{"compound": "S at the asymmetric 60° grain boundary (-9 3 4)/(-5 -1 20) in C11b MoSi2", "system": "lowest-energy structure located, 3.32 solutes per nm²", "method": "r2SCAN + Landauer transport", "remark": "this method missed its lab check on pure metals' clean boundaries; the solute changed the boundary's structure; a lower structure may exist; sensitive to the cell, as the crystal has few channels", "specific resistance added to the clean boundary's [fΩ m²]": 18.2, "specific resistance [fΩ m²]": 39.2, "mean electron reflection probability (incident from the (-9 3 4) grain) [%]": 81.9, "mean electron reflection probability (incident from the (-5 -1 20) grain) [%]": 84.6, "Landauer conductance per area [×10¹⁵ S/m²]": 0.02122}
{"compound": "amorphous In-Zn oxide (In:Zn = 1:1)", "system": "Zn atom (bonded to 4 O; 3.89 Å from the defect) at an O vacancy holding two H (charge 0; as two H on metals; the missing O was bonded to 2 In and 1 Zn; nearest metals Zn at 1.9 Å, In at 2.0 Å, In at 2.1 Å, In at 3.1 Å and In at 3.4 Å)", "method": "r²SCAN", "remark": "such values missed their lab check; a learned potential made the glass; includes a lasting rearrangement of the glass", "quadrupole coupling C_Q of ⁶⁷Zn [MHz]": 23.0, "field-gradient asymmetry η": 0.37}
{"compound": "gas-phase protolysis CoCp(CO)2 + CH3OH → Co(CH3O)(CO)2 + CpH", "method": "ωB97M-V//ωB97X-D3(BJ)", "remark": "this method missed its lab check on activation energies", "activation enthalpy at 298 K (from separated reactants, singlet path) [kJ/mol]": 150.8}
{"compound": "clean amorphous HfO2 surface", "system": "reaction Hf(acac)2* + Hacac(g) → Hf(acac)3* + H* (on O) at a top Hf atom (originally bonded to 5 O), 1.19 nm^2 surface supercell", "method": "ωB97M-V//r2SCAN+rVV10", "remark": "not checked against measurements; a state may be metastable; crowded by its periodic images; one patch of a glass that a learned potential made", "reaction energy of the ligand's uptake [eV]": -1.21}